First-principles data

Q: What does PBEsol give for hexagonal HfSiC2 in No. 186 (remark: without LO-TO splitting)?
A: The highest Γ-point phonon frequency is 838 cm^-1.

Q: What does HSE06+D3 give for CdI2-type vanadium diiodide in No. 164 (+1.5% axial strain in the [1-100] direction) (remark: without LO-TO splitting)?
A: The highest Γ-point phonon frequency is 210 cm^-1.

Q: What does SevenNet-0 (machine-learned potential) give for rhombohedral Ga2Al3N3P2 in No. 160 (under an applied pressure of 5 GPa) (remark: doubtful: it relaxed to a cell whose proportions differ from the given one's by over 8%; without LO-TO splitting)?
A: The highest Γ-point phonon frequency is 711 cm^-1.

Task: estimate the PBEsol result for Hf2ZnGa5 in Cmmm (remark: without LO-TO splitting).
Answer: highest Γ-point phonon frequency 227 cm^-1

Task: estimate the SevenNet-l3i5 (machine-learned potential) result for monoclinic Pb4ZnCuO6 in No. 12 (remark: doubtful: it relaxed to a cell whose proportions differ from the given one's by over 8%; without LO-TO splitting).
Answer: highest Γ-point phonon frequency 644 cm^-1

Task: estimate the HSE06 result for tetragonal Y2PtAu in No. 123 (remark: without LO-TO splitting).
Answer: highest Γ-point phonon frequency 191 cm^-1

Q: What does SevenNet-0 (machine-learned potential) give for tetragonal Ba2MgTe2F2 in No. 115 (remark: without LO-TO splitting)?
A: The highest Γ-point phonon frequency is 277 cm^-1.

Task: estimate the PBEsol result for tetragonal AlGe2Sb in No. 122 ((001)-plane biaxial strain: +1.6%) (remark: without LO-TO splitting).
Answer: highest Γ-point phonon frequency 348 cm^-1

Task: estimate the PBEsol result for tetragonal Li2NaAuO in No. 123 (remark: doubtful: two programs disagree under PBEsol; without LO-TO splitting).
Answer: highest Γ-point phonon frequency 452 cm^-1

Task: estimate the PET-MAD-S 1.6+D3(BJ) (machine-learned potential) result for monoclinic BiAsTe2S in No. 10 (remark: without LO-TO splitting).
Answer: highest Γ-point phonon frequency 249 cm^-1

Task: estimate the SevenNet-0 (machine-learned potential) result for orthorhombic Mo2CoP in No. 38 (remark: doubtful: it relaxed to a cell whose proportions differ from the given one's by over 8%; without LO-TO splitting).
Answer: highest Γ-point phonon frequency 399 cm^-1

Task: estimate the MACE-MPA-0 (machine-learned potential) result for CaAg4P2 in Cmmm (at 5 GPa) (remark: without LO-TO splitting).
Answer: highest Γ-point phonon frequency 412 cm^-1